formula & space group & case & theory & remark & result \\
\hline
Mg$_{8}$Bi & I4/mmm, No. 139 & (100) facet, film thickness 9.7 Å & r2SCAN+SOC & doubtful: it includes the strain energy of another functional's geometry & surface energy per unit area 0.7 J m-2 \\
Ba$_{4}$SrCaO$_{6}$ & C2/m, No. 12 & - & DFT-PBEsol & - & G$_{H}$ 42.42 GPa; VRH-averaged elastic modulus E 108.4 GPa; highest zone-center phonon frequency of the computed cell 406.5 cm-1; isotropic Poisson ratio (VRH) 0.278; longitudinal sound velocity v$_{l}$ (polycrystalline) 4.925 km s⁻¹; transverse elastic wave velocity in the polycrystal 2.731 km s⁻¹ \\
lithium indium diselenide (LiInSe$_{2}$) & I4$_{1}$/amd, No. 141 & Sb dopant on a Se site, substituted fraction x = 1/16 & hybrid DFT (HSE06) & - & computed HOMO-LUMO energy gap ΔE$_{HL}$ 0.000 eV \\
V10Si6C & P-31m & Ta substituting for V (site 3 of 3), 1 in 20 & PET-OMAD-S (machine-learned potential) & - & substitution energy E$_{sub}$ -0.2 eV \\